Simulation summary

crystal & space group & case & functional & calculated band gap [eV] \\
\hline
AuSn$_{4}$ & - & (010)-oriented film, about 12 Å thick, with In for the outermost Sn & LDA & 0.0 \\
NbRhNi & Amm2, #38 & (100) slab, 13.5 Å film & r2SCAN+rVV10 & 0.0 \\
Au6CuSn12 & R-3 & (10-11) surface, 7.7 Å film & HSE06 & 0.0 \\
Ti3Si5Ge & C2 & - & HISS & 0.0 \\